PBEsol run on Si diffusion along the Σ3 (111)[1-10] symmetric tilt grain boundary in fcc Cu (remark: the same calculation in r2SCAN missed its lab check) finished: energy of the substitutional Si above the most stable state of Si there = 0.00 eV, energy of the pair of substitutional Si and a vacancy on Cu sites above the most stable state of Si there = 1.14 eV
r²SCAN run on Si diffusion along the Σ3 (110) twist grain boundary in bcc Mo (remark: this method missed its lab check) finished: energy of the substitutional Si above the most stable state of Si there = 0.00 eV, energy of the pair of substitutional Si and a vacancy on Mo sites above the most stable state of Si there = 2.37 eV, energy of the Si interstitial or interstitialcy above the most stable state of Si there = 3.69 eV